First-principles data

LAK predicts that Sr32Mg16AlP31 in Cm has a formation energy per atom of -1.13 eV per atom.

r2SCAN predicts that CdAu2O4 in I41/a has a formation energy per atom of -0.59 eV per atom.

r2SCAN gives SrScZr2N4 in R-3m a formation energy per atom of -1.83 eV per atom.

r2SCAN gives MgPt9Au4 in Cmmm (no spin) a formation energy per atom of -0.17 eV per atom.

r2SCAN+rVV10 gives RbTh2P3 in P-3m1 a formation energy per atom of -1.34 eV per atom.

r2SCAN gives Cu7Zr16N16Se12 in Pm a formation energy per atom of -1.48 eV per atom.

r2SCAN+rVV10 predicts that Ag15Cd8MoSi8Te8Se24 in P1 has a formation energy per atom of -0.31 eV per atom.

r2SCAN predicts that Ni2Zn3Sn2 in P63/mmc has a formation energy per atom of -0.08 eV per atom.

r2SCAN gives ScNi4Si in P-6m2 a formation energy per atom of -0.48 eV per atom.

r2SCAN predicts that La2ThScNi4 in Pm has a formation energy per atom of -0.35 eV per atom.

r2SCAN gives Pb2TeO6 in P312 a formation energy per atom of -1.13 eV per atom.

r2SCAN predicts that Ni2ZnGe in Fm-3m (NM calculation) has a formation energy per atom of -0.21 eV per atom.